Within hybrid DFT (HSE06), a (100) surface slab of BaMgAsF (thickness ≈ 11 Å, indices referred to the ordered cell, Bi substituted for the outermost As) is found to have a theoretical E_g of 0.86 eV. Within B1WC, SnGeSeS [Pc, no. 7] is found to have a theoretical E_g of 1.44 eV. Within hybrid DFT (HSE06), a (100) film of Ni2AuGa (about 9 Å thick (on the ordered crystal's own axes)) is found to have a theoretical E_g of 0.00 eV. A (110) surface slab of ThSb (thickness ≈ 11 Å, La substituted for the outermost Th) was studied in hybrid DFT (HSE06), where its theoretical E_g equals 0.00 eV. K2SrZn2S4(010) [C2/m, no. 12] (thickness t = 6.0 Å) was studied in DFT (r2SCAN), where its theoretical E_g equals 2.29 eV. In2Ga3As3Sb2(100) [Imm2, no. 44] (thickness t = 8.5 Å) was studied in hybrid DFT (HSE06), where its theoretical E_g equals 1.38 eV. Within hybrid DFT (HSE06), Rb2TcBr2I4(001) [C2/m, no. 12] (thickness t = 6.3 Å) is found to have a theoretical E_g of 0.00 eV. Within hybrid DFT (HSE06), K3Sb2(110) [C2/c, no. 15] (thickness t = 12.9 Å) is found to have a theoretical E_g of 0.00 eV.